Computed values

## RuCo2Ni2 (C2/m)
MACE-MPA-0 (machine-learned potential) results
volume: 12 Å³/atom

## Li2Al2SeTe3 (P3m1)
rVV10 results
volume: 29 Å³/atom